DFT results

Within r²SCAN+rVV10, a-Ge35Sb31Se25S9 (remark: a learned potential made the glass) is found to have an isochoric specific heat capacity from harmonic phonons at 500 K of 0.285 kJ/(kg K) and an isochoric specific heat capacity from harmonic phonons at 600 K of 0.287 kJ/(kg K).